HSE06 gives Ca on Zr's site next to N on O's site in monoclinic ZrO2 (P21/c) (charge +2, spin 1/2, on the O site with 3 Zr at a mean 2.09 Å, about C1 symmetry, nucleus: Zr with 7 O at 2.04 to 2.49 Å, 3.41 Å from the atom with the most spin) (remark: the isotropic part is numerically unsure by about 3 MHz; the isotropic part lacks core polarization) a ⁹¹Zr isotropic hyperfine coupling constant of -6.92 MHz.